Simulation summary

r2SCAN predicts that trigonal Ga4N3As (P3m1, trigonal) has a resistivity at 300 K of 28.2 μΩ cm.

HSE06 predicts that Ta2Ti4C3N3 (P3m1) has a formation energy of -1.17 eV per atom.

HSE12s predicts that RuRhGaGe (F-43m) has a calculated band gap of 0.00 eV.

LDA gives TaVMoIr (F-43m) a volume of 14.6 Å³ per atom.

PBEsol predicts that orthorhombic PbHf2GeO8 (Cmm2, orthorhombic) (remark: without LO-TO splitting) has a highest zone-center phonon frequency of 760 cm⁻¹.

r2SCAN predicts that orthorhombic Ni2Sc2Si (Immm, orthorhombic) (-1.5% biaxial strain in the (001) plane) has a lowest optical phonon at the zone centre (negative if imaginary) of 163.9 cm⁻¹.

r²SCAN+rVV10 gives rhombohedral GaIrCaSi (R3m, rhombohedral) a density of states within about 0.2 eV of the Fermi level of 0.470 states/eV per atom and a mean Fermi velocity of 6.426 10⁵ m/s.

SevenNet-l3i5 (machine-learned potential) gives trigonal Pb4SSeTe2 (P3m1, trigonal) (on the lattice of Hg4SSeTe2) a lowest optical phonon at the zone centre (negative if imaginary) of -30.98 cm⁻¹.

HSE06+D3(BJ) predicts that MoSSe (Cm) (+2.25% biaxial strain in the (100) plane) has a volume of 18.3 Å³ per atom.

HSE06+D3(BJ) gives rhombohedral Ca3Sb2S4Te2 (R-3m, rhombohedral) a mean electron effective mass of 0.21 electron masses.

r2SCAN gives orthorhombic Ni5Mn (Cmmm, orthorhombic) a lowest optical phonon at the zone centre (negative if imaginary) of 189.0 cm⁻¹.

PET-OMat-S (machine-learned potential) predicts that trigonal Sn2Ag2Sr3P4 (P-3m1, trigonal) has a shear modulus (Hill average) of 18.38 GPa, a Young's modulus (Hill average) of 48.34 GPa, an elastic constant C11 of 75.81 GPa, an elastic constant C12 of 49.75 GPa, an elastic constant C13 of 25.90 GPa and an elastic constant C33 of 53.36 GPa.